The (101) surface of Ti6C2N (P42/mnm) (8.7 Å film) was studied in MS-PBEl, where its work function equals 3.20 eV.

The (101) surface of Sc4Zn (I4/mmm) (12.7 Å film) was studied in PBEsol, where its work function equals 3.16 eV.

Within r²SCAN, the (100) surface of Pd2Au3Sn2 (C2/m) (9.2 Å film) is found to have a work function of 4.58 eV.

The (11-20) surface of ZrTa3Al2C2 (P3m1) (4.7 Å film) was studied in r2SCAN+SOC, where its work function equals 3.74 eV.